DFT results

## alpha-quartz O$_2$Si, vanadium dopant on a Si site, charge -1, spin 1, about C2 symmetry, nucleus: Si with 4 O at 1.58 to 1.63 Å, 3.16 Å from the atom with the most spin, mean of 2 alike, the lower in isotropic coupling's size of 2 such
DFT-HSE06 results
atomic spin population (Voronoi partitioning): 0.004 electrons
l = 0 projected spin population in the atom's PAW sphere: 0.001 electrons
p-projected spin magnetization within the atom's PAW sphere: 0.002 electrons
d-orbital spin population in the atom's PAW sphere: 0.001 electrons

## gas-phase reaction Pt(acac)2 → Pt(CH3C(O)CHCO)(acac) + CH3, acac: acetylacetonate
PBE0-D3(BJ) results
remark: not checked against measurements
Δ$_r$H(298 K): 320.7 kJ mol⁻¹
entropy change of the reaction at 298 K and 1 bar: 186 J/(mol K)

## gas-phase reaction Si(OMe)4 → Si(OMe)3 + OMe
ωB97M-V//PBE0-D3(BJ) in PySCF results
remark: not checked against measurements
ΔH$_{diss}$(298 K) of the bond: 520.7 kJ mol⁻¹

## Ga$_{12}$Lu$_4$Ni (Im-3m), after r2SCAN structural relaxation
HSE06 + Boltzmann transport with a constant relaxation time results
remark: the same calculation in r2SCAN missed its lab check on Hall coefficients for a constant mean free path; the mean Hall coefficient's sign depends on the scattering that is assumed
low-field Hall coefficient R$_0$ at T = 295 K: -3.86 ×10⁻¹⁰ m³/C

## free pair of neutral scandium and palladium atoms, lowest electronic state found, unrestricted calculation
scalar-relativistic Hartree-Fock results
remark: unlike r2SCAN's
difference between the numbers of majority- and minority-spin electrons at 0.45 Å: 3

## S-doped anatase TiO$_2$ (1 S replacing O per 8 f.u.), stress-free, space group P1, the ideal anatase cell's axes a ≤ b, single domain at 0 K and fixed strain
r2SCAN+rVV10 with PBEsol's Born charges and ε∞ results
remark: this method missed its lab check; functionals give different space groups; the cell is polar, so this may be a frozen ferroelectric's response
effective k value along b over ±1 MV/cm: 79.0
induced dipole moment per unit volume along b at 1 MV/cm (dielectrically stiffer sense): 6.76 μC/cm2
stored energy density at 1 MV/cm along the b axis for the stiffer field polarity: 3.27 J/cm³
ΔP$_b$ from 0 to 1 MV/cm (E ∥ b, softer sense): 7.06 μC/cm2
stored energy density ∫E dP from 0 to 1 MV/cm along b, on the softer side of the P–E curve: 3.52 J/cm³

## low-density non-crystalline InGaZnO$_4$ (mass density 5.24 g/cm³), O atom (neighbours Zn at 1.83 Å (which has 3 O), Zn at 1.86 Å (4 O), Zn at 1.91 Å (4 O); 2.89 Å from the defect) at an O vacancy (charge +2; the missing O was bonded to 1 In, 1 Ga and 1 Zn; nearest metals Zn at 2.2 Å, Ga at 3.0 Å, Zn at 3.4 Å, In at 3.4 Å and Zn at 3.4 Å)
r2SCAN ΔSCF results
remark: not checked against measurements; a learned potential made the glass; the structure isn't a minimum in HSE06; includes a lasting rearrangement of the glass; without the cell's charged background, about 0.2 eV higher per unit of positive charge
XPS chemical shift ΔE$_b$ of the O 1s level relative to its mean in the defect-free film: -0.97 eV

## Ni$_2$Si (Pnma), Co dopant on a Si site
RPBE results
m$_{loc}$(Co defect), sign relative to the total moment of the cell: 1.82 Bohr magnetons